Simulation summary

HSE06 gives tetragonal ordered Mg0.5Zn0.5O (No. 123) a calculated band gap Eg of 3.45 eV. Experiment gives Mg0.5Zn0.5O (alloy) a band gap of 4.5 eV (film, metastable solid solution).